compound, case, method, remark, energy of the segregated solute minus that of the solute on a substitutional site in bulk RhAl [eV]
Σ3 (112)[1-10] symmetric tilt CSL boundary in CsCl-type RhAl with Al substituted by Mn, "substitutional at an Al site 1.3 Å from the GB plane, one solute per 0.87 nm²", r²SCAN, not checked against measurements, -0.04